First-principles data

[r2SCAN+rVV10] NpS₆Tl₃Y₂ (#12): mean Bader atomic volume of thallium = 29.7 Å^3, mean Bader atomic volume of yttrium = 14.6 Å^3, mean Bader atomic volume of neptunium = 20.8 Å^3, mean Bader atomic volume of sulfur = 29.3 Å^3